Crystal & Space group & Method & Result \\
\hline
CsNaHfCl$_{6}$ & F$\bar{4}$3m, no. 216 & HSE06 & calculated min. direct gap 5.40 eV \\
TlCaI$_{3}$ & Pnma, no. 62 & HSE06 & calculated min. direct gap 3.88 eV \\
Cs$_{2}$CdGeBr$_{6}$ & P4mm, no. 99 & HSE06 & calculated min. direct gap 2.91 eV \\
Ca$_{2}$Mn$_{2}$ScO$_{7}$ & P1, no. 1 & r2SCAN+U & calculated min. direct gap 1.10 eV \\
La$_{2}$MgNiO$_{6}$ & R$\bar{3}$, no. 148 & r2SCAN & calculated min. direct gap 1.75 eV \\
Ra2MgUO6 & Fm-3m & HSE06 & calculated min. direct gap 3.97 eV; crystallographic density D$_{x}$ 8.82 g/cc \\
BeF$_{2}$ & P$\bar{6}$2c, no. 190 & r2SCAN+rVV10 & calculated min. direct gap 9.00 eV \\
K$_{4}$NaAs$_{2}$ & R$\bar{3}$m, no. 166 & HSE06 & calculated min. direct gap 0.24 eV \\